Calculated properties

CoAsO4 in C2/m, atomically thin sheet, layer count 2 by sX-LDA => electron affinity χ 5.06 eV
ScBiSb2Se6 in Cm by rVV10 => bulk modulus 36 GPa